Computed values

Within HSE06, Cr₄AgZnTe₄Se₄ (space group Imm2) (remark: doubtful: it includes the strain energy of another functional's geometry) is found to have a mixing energy relative to Cr₄AgZnTe₈ and Cr₄AgZnSe₈ in the F4̄3m structure of 18.62 meV per atom.